Computed values

Ge3Si7 in R3m, (010)-plane biaxial strain: -0.8%
functional: PET-OMAD-S (machine-learned potential)
energy relative to the unstrained cell: 1.345 meV/atom
mean in-plane stress, positive in tension: -1.321 GPa

Mo5Ti in P4/mmm, under uniaxial strain of -1% in the [100] direction
functional: GGA-PBE
energy relative to the unstrained cell: 1.663 meV/atom
uniaxial stress, positive in tension: -3.246 GPa

AlGa3N4 in Cm, (001)-plane biaxial strain: +3%
functional: GFN1-xTB (tight binding)
energy relative to the unstrained cell: 11.79 meV/atom
mean in-plane stress, positive in tension: 4.784 GPa

Na6S7Sn2 in C2/c, (100)-plane biaxial strain: -2.25%
functional: PET-OMAD-S (machine-learned potential)
energy relative to the unstrained cell: 2.871 meV/atom
mean in-plane stress, positive in tension: -0.845 GPa